{"compound": "RhSi (010)", "space_group": "P2_1/c, #14", "system": "9.2-Å-thick slab", "method": "PET-OMAD-S (machine-learned potential)", "surface energy [J/m²]": 1.9}
{"compound": "WGeSi (110)", "space_group": "I4mm, #107", "system": "13.8-Å-thick slab", "method": "SevenNet-0 (machine-learned potential)", "surface energy [J/m²]": 0.9}